First-principles data

* non-crystalline InGaZnO4 formed by cooling at 3 kelvin per picosecond, O atom (bonded to 1 In, 1 Ga and 2 Zn at 1.82 to 2.31 Å), pristine, quenched model 5: r²SCAN (remark: such values missed their lab check; a learned potential made the glass) ¹⁷O C_Q 3.34 MHz, asymmetry parameter of the nuclear quadrupole interaction 0.45